First-principles data

At the rev-vdW-DF2 level, the reaction Ir(EtCp)(cod)(g) + 81/2 O3(g) → Ir(s) + 15 CO2(g) + 81/2 O2(g) + 21/2 H2O(g) (cod: 1,5-cyclooctadiene) (remark: this method missed its lab check, putting depositions too far uphill) shows an electronic energy change of the reaction, ΔE of -137.03 eV, a reaction free energy at 200 °C with each gas at 1 bar of -153.62 eV, a reaction free energy at 300 °C with each gas at 1 bar of -157.22 eV and a reaction free energy at 400 °C with each gas at 1 bar of -160.72 eV.
According to LC-ωPBE-D3(BJ)/SMD//B3LYP-D4, the wet-etch step in which aqueous HF cleaves the Si-Si bond of the SiH2(OH)-Si(SiH3)2GeH3 cluster representing SiGe (3 additional explicit water molecules, 1 M etchant, associative mechanism) (remark: this method missed its lab check) has a ΔG‡ at 25 °C (maximum rise in G from the reactants or any prior minimum) of 78.6 kJ/mol and a decadic logarithm of the Eyring–Polanyi rate per bond in s⁻¹ at 25 °C with etchant at 1 mol dm⁻³ of -1.0.
At the transition-state theory on optB88-vdW//r2SCAN+rVV10 level, the reaction [C5H9O2]* + MoO2Cl2 → Cl* + [C5H9O2]MoO2Cl* at a full inhibitor layer of pivalic acid (bound by tBuCOOH → C5H9O2* + ½ H2; 3.9 per nm²) on bare TiN(100) surface (A = 1.78 nm², P = 10 Pa) (remark: not checked against measurements; from a constrained structure, not a true saddle; its electronic state is in doubt; the adsorbed precursor is ionized, so this holds only at about one per cell; the reference layer relaxed to a lower form; with estimated vibrations) shows an activation energy of the reaction from the adsorbed state, from the local Arrhenius slope at 400 °C of 3.49 eV and a log10 of the surface reaction rate constant relative to the adsorbed state, k in s⁻¹, T = 400 °C of -15.6.
According to LAK ΔSCF on r2SCAN geometries, an O atom (bonded to 1 Al at 1.81 Å and 2 Ti at 1.88 to 1.97 Å; 3.0 Å from the defect's centre; 1.8 Å into the amorphous Al2O3 from the electrode's outer plane) at interstitial O (2.1 Å into the amorphous Al2O3 from the electrode's outer plane) in a stack of a-Al2O3 between two TiN(001) contacts (5.2 extra O/nm²) (remark: atoms' shifts narrowly missed their lab check; one small model of the interface; the stack has a lower, rebuilt form; includes a wider rearrangement of the stack; atoms move off their sites) has a defect-induced shift in the O 1s binding energy of the same atom of 0.69 eV.
At the r2SCAN+rVV10 level, the removal of one surface atom as CuO(g) on initially bare Cu(111), after adsorbing 18.2 O per nm² (0.66 nm² cell) (remark: not checked against measurements; a rebuilt layer, which a real surface needn't reach; an upper bound; r2SCAN+rVV10's magnetism here may be an artefact) shows a minimum removal energy over the sites sampled, any ligands coming from the surface of 6.15 eV.
According to r2SCAN with semicore states, an In atom (bonded to 5 O at 2.04 to 2.24 Å) in a-In–Ga–Zn–O with cation ratio In:Ga:Zn = 4:2:3 (undefected host, quenched structure no. 6) (remark: such values missed their lab check, which had only other elements; a learned potential made the glass; the sign means little, as η is near 1) has a ¹¹⁵In quadrupole coupling C_Q (eQV_zz/h) of 270 MHz.
According to DFT (r2SCAN), substitutional mercury in cubic C [Fd-3m] (total spin moment of 1 μB in the -1 charge state and 0 μB in the -2 charge state) (remark: such values missed their lab check) has a reorganization energy in charge state -1, from the optimized geometry of charge state -2 of 0.10 eV, a Huang-Rhys parameter for charge state -1, from the relaxed geometry of charge state -2 of 2.9, an energy of the effective phonon mode at charge -1, 1D configuration coordinate for the -1/-2 transition of 36 meV, a reorganization energy in charge state -2, from the optimized geometry of charge state -1 of 0.11 eV, a Huang-Rhys parameter for charge state -2, from the relaxed geometry of charge state -1 of 3.0 and an energy of the effective phonon mode at charge -2, 1D configuration coordinate for the -1/-2 transition of 36 meV.
According to HSE06 on r2SCAN geometries, an In atom (neighbours O at 2.05, 2.15, 2.16 and 2.30 Å; H at 1.85 Å; nearest metal In at 3.22 Å; 1.85 Å from the defect) at an O vacancy holding two H (charge 0; as two H on metals; the missing O was bonded to 2 In, 1 Ga and 1 Zn; nearest metals In at 2.1 Å, In at 2.1 Å, Ga at 2.3 Å, Zn at 2.8 Å and Ga at 3.3 Å) in a-In–Ga–Zn–O with cation ratio In:Ga:Zn = 3:1:2 (remark: such values missed their lab check, which had only other elements; a learned potential made the glass; includes a lasting rearrangement of the glass) has a ¹¹⁵In quadrupole coupling C_Q (eQV_zz/h) of 177 MHz and a quadrupole asymmetry parameter η of 0.35.
According to binary-encounter-Bethe (BEB) theory on Hartree-Fock orbitals with an ωB97M-V threshold, gaseous MoHCl3 (name: trichlorohydridomolybdenum) (remark: not checked against measurements; Hartree-Fock's electronic state may differ from DFT's) has a total electron impact ionisation cross-section at 70 eV of 13.6 Å², a total electron impact ionisation cross-section at 100 eV of 13.2 Å², a total electron impact ionisation cross-section at 200 eV of 10.4 Å², a total electron impact ionisation cross-section at 500 eV of 6.04 Å² and a total electron impact ionisation cross-section at 1000 eV of 3.65 Å².
According to ωB97M-V/SMD//B3LYP-D4, the first transition state in the aqueous cleavage of the Al-N bond of Al(OH)2(H2O)-NHAl(OH)2(H2O) (a cluster model of AlN) by HF with H3O⁺ (3 further explicit waters, etchant at 1 mol/L, its parts already together, a path on which the metal first binds the new group; at this point: Al-F forms and H transfer) has an Al-N Wiberg bond order (bond to the leaving group) of 0.47, a net atomic charge of the aluminum centre from intrinsic atomic orbitals of 1.53 e, a leaving-nitrogen IAO charge of -1.05 e and an Al-F WBO (bond being formed) of 0.15.
At the harmonic transition-state theory on optB88-vdW//rev-vdW-DF2 level, SiH3Cl(ads) → SiH3(ads) + Cl(ads) on CoSi(100) with mixed Co/Si termination (remark: the same calculation in rev-vdW-DF2 missed its lab check on barriers; it probably has a faster way to split) shows a log10(kf/s⁻¹) at 200 °C of 8.8, a log10(kf/s⁻¹) at 300 °C of 9.5, a log10(kf/s⁻¹) at 400 °C of 10.0, a log10 of the site-normalized backward rate constant in s⁻¹ at unit coverages, 300 °C of 9.8 and a log10 of the reactive sticking coefficient at 300 °C of 0.0.
According to r2SCAN+rVV10, O3 on an a-InGaZnO4 surface with an OH density of 6.9 nm⁻² (non-dissociative adsorption, θ = 0.86 nm⁻²) (remark: one small patch, and a learned potential made the glass; the surface is metastable, as it has a lower form; a bond of the surface opens) has a shortest bond length between an O atom of the adsorbate and an Ga atom of the surface of 1.86 Å, a shortest bond length between adsorbate O and surface O of 1.49 Å and a largest change in d(O–O) from the free to the adsorbed molecule of 0.183 Å.